Q: What does HSE06 hybrid DFT give for Pb2CaAsBr2Cl in P4/mmm, #123?
A: The elastic stiffness c33 is 80.54 GPa, the elastic stiffness c44 is 11.67 GPa, the Hill-averaged Poisson ratio is 0.291, the longitudinal sound velocity v_l (polycrystalline) is 3.333 km/s, the aggregate shear-wave velocity V_S is 1.809 km/s and the Debye temperature from elastic wave velocities is 189.6 K.